Task: estimate the r²SCAN+rVV10 result for monoclinic TlGa3B4O12 in P2/c, monoclinic.
Answer: magnetic moment per atom 0.0 Bohr magnetons per atom

Task: estimate the r2SCAN result for hexagonal In3Y2GdO9 in P63cm, hexagonal (remark: the magnetic order is undecided).
Answer: magnetic moment per atom 0.5 Bohr magnetons per atom

Q: What does r2SCAN give for tetragonal Pt2FeV in P4/mmm, tetragonal?
A: The magnetic moment per atom is 0.0 Bohr magnetons per atom.

Q: What does r²SCAN+U give for BeWO4 in P3121?
A: The magnetic moment per atom is 0.0 Bohr magnetons per atom.

Task: estimate the r2SCAN result for tetragonal Ga2Pd5Th in I4/mmm, tetragonal.
Answer: magnetic moment per atom 0.0 Bohr magnetons per atom

Task: estimate the r²SCAN+rVV10 result for GdIn13TeSe20 in P1 (remark: the magnetic order is undecided).
Answer: magnetic moment per atom 0.2 Bohr magnetons per atom

Q: What does LDA give for tetragonal InOs4TaHf2 in P4/mmm, tetragonal?
A: The magnetic moment per atom is 0.0 Bohr magnetons per atom.

Task: estimate the r2SCAN result for tetragonal Ta2La2Rb2O9 in P4/mmm, tetragonal.
Answer: magnetic moment per atom 0.0 Bohr magnetons per atom

Q: What does r²SCAN+rVV10 give for monoclinic Zn2Hg2TeSe3 in C2, monoclinic?
A: The magnetic moment per atom is 0.0 Bohr magnetons per atom.

Task: estimate the r2SCAN result for monoclinic AgCu2Na2KAs2 in C2/m, monoclinic.
Answer: magnetic moment per atom 0.0 Bohr magnetons per atom

Q: What does r2SCAN give for rhombohedral In2NaRbO4 in R-3m, rhombohedral?
A: The magnetic moment per atom is 0.0 Bohr magnetons per atom.

Task: estimate the r2SCAN result for hexagonal Cu3Ti in P63/mmc, hexagonal.
Answer: magnetic moment per atom 0.0 Bohr magnetons per atom